Task: estimate the r²SCAN result for RuRh2 in I4/mmm, #139.
Answer: resistivity times mean free path along worst axis 6.89 ×10⁻¹⁶ Ω m²

Task: estimate the r²SCAN result for Mg6Pd5Cu in Immm, #71.
Answer: resistivity times mean free path along worst axis 10.9 ×10⁻¹⁶ Ω m²

Q: What does r²SCAN give for Y2Cu2B2CN in P4mm, #99?
A: The resistivity times mean free path along worst axis is 34.1 ×10⁻¹⁶ Ω m².

Q: What does r²SCAN give for La2W2C3 in C2/m, #12?
A: The resistivity times mean free path along worst axis is 29.8 ×10⁻¹⁶ Ω m².

Q: What does r²SCAN give for LaNiCuGaSn in P4/nmm, #129?
A: The resistivity times mean free path along worst axis is 34.2 ×10⁻¹⁶ Ω m².

Task: estimate the r²SCAN result for ScMoAl2 in Immm.
Answer: resistivity times mean free path along worst axis 23.2 ×10⁻¹⁶ Ω m²

Q: What does r²SCAN give for LaNi2Al10 in Cmcm, #63?
A: The resistivity times mean free path along worst axis is 19.1 ×10⁻¹⁶ Ω m².

Task: estimate the r²SCAN result for La4GeSiN in Cmcm.
Answer: resistivity times mean free path along worst axis 49.6 ×10⁻¹⁶ Ω m² and spin polarisation of current 6 %

Task: estimate the r²SCAN result for CePt4P2 in Pnma.
Answer: resistivity times mean free path along worst axis 78.0 ×10⁻¹⁶ Ω m²

Q: What does r²SCAN give for Ca2Ni4Ge3P in P-4m2, #115?
A: The resistivity times mean free path along worst axis is 56.2 ×10⁻¹⁶ Ω m².

Task: estimate the r²SCAN result for MgNi3Ge2 in P63/mmc, #194.
Answer: resistivity times mean free path along worst axis 14.8 ×10⁻¹⁶ Ω m²

Q: What does r²SCAN give for Pd2Pt5Ga in Pbam, #55?
A: The resistivity times mean free path along worst axis is 15.1 ×10⁻¹⁶ Ω m².

Q: What does r2SCAN+rVV10 give for BaPtBiSb in Cmcm, #63?
A: The resistivity times mean free path along worst axis is 60.6 ×10⁻¹⁶ Ω m².

Q: What does r²SCAN give for Mg4PtAg2 in R-3m, #166?
A: The resistivity times mean free path along worst axis is 16.9 ×10⁻¹⁶ Ω m².

Task: estimate the r²SCAN result for Fe4Ni15Ge in P4/mmm, #123.
Answer: resistivity times mean free path along worst axis 17.7 ×10⁻¹⁶ Ω m² and spin polarisation of current 68 %

Task: estimate the r²SCAN result for Y2ScIn2 in P4/mbm, #127.
Answer: resistivity times mean free path along worst axis 53.0 ×10⁻¹⁶ Ω m²